DFT results

Compound & Case & Functional & Remark & Core-level C 1s binding energy (from the vacuum level of the adsorbate-free surface, calibrated to one measured line) [eV] \\
\hline
α-cristobalite SiO$_{2}$(101) slab with single (Q3) silanols at a coverage of 4.9 nm⁻² & C atom (in a molecule with no bond to the surface; bonded to H, 2 C and Ru; C-C 1.41 to 1.42 Å, C-Ru 2.22 Å; one of 6 alike) of intact adsorbed (benzene)(1,3-cyclohexadiene)ruthenium, coverage 0.61 × 10¹⁴ cm⁻² & HSE06 ΔSCF on r²SCAN+rVV10 geometries & its lab check passed, but had no case like this & 290.51 \\